First-principles data

SiCO4 in C2221 was studied in PBE (remark: doubtful: it includes the strain energy of another functional's geometry), where its SiO2–CO2 mixing energy (P41212 endmembers as reference) equals 14.66 meV atom⁻¹.